{"compound": "lanthanum telluride (La4Te3)", "space_group": "I-43d", "method": "r²SCAN+rVV10", "magnetic moment [μB/atom]": 0.00}
{"compound": "BaCu8Mg2V6O26", "space_group": "Pm", "method": "r²SCAN+U", "magnetic moment [μB/atom]": 0.00}
{"compound": "MgSn(CO3)2", "space_group": "R-3", "method": "optB86b-vdW", "magnetic moment [μB/atom]": 0.00}
{"compound": "scandium nickel silicide (Sc2NiSi)", "space_group": "P21/m", "method": "r²SCAN+rVV10", "magnetic moment [μB/atom]": 0.00}
{"compound": "double perovskite Ba2YIrO6", "method": "r²SCAN", "magnetic moment [μB/atom]": 0.20}
{"compound": "zirconium germanide (ZrGe)", "space_group": "Cmcm", "method": "r²SCAN", "magnetic moment [μB/atom]": 0.00}
{"compound": "orthorhombic Bi2Se3", "space_group": "Pnma", "method": "r²SCAN+rVV10", "magnetic moment [μB/atom]": 0.00}
{"compound": "PbPo", "space_group": "Fm-3m", "method": "r²SCAN", "magnetic moment [μB/atom]": 0.00}
{"compound": "rubidium chromium oxide (Rb2CrO3)", "space_group": "C2/c", "method": "r²SCAN+U", "remark": "the magnetic order is undecided", "magnetic moment [μB/atom]": 0.33}
{"compound": "barium gallium oxide (Ba5Ga6O14)", "space_group": "Cmc21", "method": "r²SCAN", "magnetic moment [μB/atom]": 0.00}
{"compound": "Fe2Al4O9", "space_group": "P-3c1", "method": "r²SCAN+U", "magnetic moment [μB/atom]": 0.00}
{"compound": "La2NBr2F", "space_group": "Ibam", "method": "optB86b-vdW", "magnetic moment [μB/atom]": 0.00}